[r2SCAN+D3(BJ)-ATM] TiNb5C2N4 [P1]: electronic density of states near the Fermi level (within about 0.4 eV) = 0.379 states/eV per atom
[HSE12s] Hf6GeAs2 [P-62m], (10-10) surface, 18.7 Å film (remark: doubtful: it includes the strain energy of another functional's geometry): specific surface energy = 1.70 J/m²
[r2SCAN meta-GGA] Sr-Hf-Pt compound SrHfPt [P4/nmm], (100) surface plane, 7.0-Å-thick slab: electronic density of states near the Fermi level (within about 0.2 eV) = 1.137 states/eV per atom
[HSE06 hybrid DFT] CsRbLiSb (cesium rubidium lithium antimonide) [P21/m] (remark: doubtful: it includes the strain energy of another functional's geometry): energy relative to the composition-weighted average of Cs2LiSb and Rb2LiSb in their Cmcm forms = -0.325 meV per atom
[GGA-PBEsol] CsNaCdO2 [C2/c]: average ε∞ = 4.072, zero-frequency electronic refractive index (directional average) = 2.018
[PET-OMAD-S (machine-learned potential)] Hf6AlN (hafnium aluminum nitride) [R-3]: elastic stiffness constant C44 = 46.28 GPa, Hill-averaged Poisson ratio = 0.325, aggregate compressional wave velocity VP = 3.848 km s⁻¹, shear sound speed (polycrystalline) = 1.961 km s⁻¹, elastic Debye temperature θD = 246.3 K
[r2SCAN meta-GGA] Sc8Ru6CoRh [Cmmm]: electronic density of states near the Fermi level (within about 0.4 eV) = 0.682 states/eV per atom, energy relative to the composition-weighted average of Sc4Ru3Co and Sc4Ru3Rh in their I4/mmm forms = 0.317 meV per atom
[r2SCAN meta-GGA] Cu2GeS3 [Imm2], Si substituting for Cu, 1 in 10: a = 4.028 angstrom, b lattice parameter = 11.06 angstrom, unit-cell parameter c = 5.092 angstrom, average of the 4 shortest interatomic distances from the doping site = 2.167 angstrom, lattice volume change on a per-atom basis = 3.293 %
[GGA-PBEsol] Y-Pd-Al compound YPdAl5 [P4/mmm], In at the Pd position, on 1 of 4 sublattice sites: electronic density of states near the Fermi level (within about 0.4 eV) = 0.351 states/eV per atom
[SOGGA] NbRu3Si2 [P4/mmm], Mo substituting for Nb, 1 in 4: electronic density of states near the Fermi level (within about 0.4 eV) = 0.566 states/eV per atom
[TM] CsRb3Te2Cl8Br4 [P-4m2] (remark: doubtful: it includes the strain energy of another functional's geometry): formation energy per atom = -1.38 eV atom⁻¹
[PBEsol+DMFT] chalcopyrite CdSiAs2 [I-42d], Ru substituting for Si, 1 in 8: maximum long-time d-shell magnetic moment in the paramagnetic phase = 0.047 μB, max. d-shell μ_inst = 1.408 μB
[DFT-LDA] ZrTeSe4 [C2/m], neutral Te-site vacancy, supercell of 36 atoms (remark: doubtful: the cell, or its vacuum, may be too small for this result): theoretical maximum gap around the Fermi energy = 0.676 eV, theoretical energy of the lowest unoccupied state relative to the highest occupied state = 0.676 eV
[DFT-LDA] LaAt3 [Cmcm], 2D slab, 1 monolayer: cleaving energy = 0.13 J/m²
[r2SCAN+D3(BJ)] Sn4GeS4Se6 [P3m1], Si at the Sn position (site 2 of 4), on 1 of 12 sublattice sites: a = 3.692 angstrom, unit-cell parameter c = 30.44 angstrom, average of the 6 shortest interatomic distances from the doping site = 2.491 angstrom, lattice volume change on a per-atom basis = -1.237 %
[HSE06@PBE] Cd6S5Se [Cm]: theoretical energy gap = 1.84 eV